Computed values

PBEsol run on magnesium zinc germanide MgZnGe in P63/mmc finished: lowest optical phonon at the zone centre (negative if imaginary) = -99.61 cm⁻¹
PET-OMAD-S (machine-learned potential) run on Cd3 Se2 Sn2 Te3 in Imm2 finished: lowest optical phonon at the zone centre (negative if imaginary) = -29.93 cm⁻¹